Simulation summary

We ran LDA on Co2Cu3 (R-3m, #166) (+3% (0001) biaxial strain) and found that its density of states N(E) averaged over approximately EF ± 0.2 eV is 1.005 states/eV per atom, its DOS spin polarization near EF is -63.05 % and its maximum atom-resolved spin moment is 1.473 Bohr magnetons.